Crystal, Space group, Case, Theory, Remark, Result
NiPtGe2, P2_1/m, -, DFT-PBEsol, -, formation energy -0.45 eV/atom
CdZnMg4O6, Pm, -, B3LYP, -, theoretical widest DOS gap near the Fermi level EF 4.581 eV; theoretical E_gap (HOMO-LUMO) 4.581 eV
Hf2Al8ZnMgN12, Cm, -, DFT-PBEsol, doubtful: the cell and its end members may not have kept one structure, alloy formation enthalpy from the Cm parent compounds MgAl4HfN6 and ZnAl4HfN6 0.123 meV per atom
Ni2AsI, P-6m2, -, PET-OMat-S (machine-learned potential), -, lowest zone-centre optic mode frequency (negative when imaginary) 56.59 cm⁻¹
Ir6CrMnSi8, R3, -, DFT-PBEsol, -, net magnetization 0.17 Bohr magnetons per atom
TiNiGeV, Pmn2_1, "(100) surface plane, 4.2 Å thick layer", optB88-vdW, -, work function Φ 4.52 eV
Mg6P2SbAs, C2/m, -, DFT-PBEsol, -, theoretical electronic band gap 0.00 eV
Sn2MgO3, P2_1/m, "Va_{Mg}^0, 24-atom supercell", PBE+D3(BJ), -, average nearest-neighbor outward relaxation at the defect site 0.193 angstrom; largest atomic shift in the host crystal 0.740 angstrom